Formula; Symmetry; Functional; Mean distance from the Pt site to its first shell of neighbours [Å]
monoclinic Pt2SnSeS2; #12; DFT (r2SCAN); 2.480
monoclinic Pt5S; #12; DFT (PBEsol); 2.881
monoclinic PtSi; #12; DFT (r2SCAN); 2.787
monoclinic Pt5Si2; #15; DFT (r2SCAN); 2.598
Pt5Ge; C2/m; DFT (r2SCAN); 2.815